Calculated properties

When Ni6IrPd [#123] is calculated with r2SCAN, the Re ε$_{r}$ at 633 nm wavelength is -16 and the ε$_{2}$ at 633 nm is 27. We ran r2SCAN on Ag$_{2}$SrBS$_{4}$ [I$\bar{4}$2m, tetragonal] and found that its V$_{zz}$(B) is 0.21 ×10²¹ V/m², its asymmetry parameter η of the B EFG tensor is 0.00, its magnitude of C$_{Q}$(B) is 0.209 MHz, its highest B NQR frequency is 0.104 MHz, its V$_{zz}$(S) is -11.3 ×10²¹ V/m² and its asymmetry parameter η of the S EFG tensor is 0.18.